Simulation summary

We ran PBEsol+U+V on the gadolinium titanium oxide GdTiO₃ [Pnma] (element: Ti) and found that its mean Hubbard parameter U from linear-response calculations is 5.69 eV, its metal–ligand Hubbard ⟨V⟩ (LR) is 0.96 eV and its d-orbital contribution to the valence band maximum from PBEsol+U+V is 63 %.
We ran PBEsol+U+V on the strontium copper oxide Sr₃Cu₂O₅ [Immm] (element: Cu) and found that its mean Hubbard parameter U from linear-response calculations is 9.78 eV, its metal–ligand Hubbard ⟨V⟩ (LR) is 1.20 eV and its d-orbital contribution to the valence band maximum from PBEsol+U+V is 4 %.
When SrNi4O8 [R-3m] (element: Ni) is calculated with PBEsol+U+V, the mean Hubbard parameter U from linear-response calculations is 9.52 eV, the metal–ligand Hubbard ⟨V⟩ (LR) is 1.26 eV and the d-orbital contribution to the valence band maximum from PBEsol+U+V is 17 %.
When AlCa₃FeO₁₂SiZr₂ [I4̄2d] (element: Fe) is calculated with PBEsol+U+V, the mean Hubbard parameter U from linear-response calculations is 5.97 eV, the metal–ligand Hubbard ⟨V⟩ (LR) is 1.38 eV and the d-orbital contribution to the valence band maximum from PBEsol+U+V is 11 %.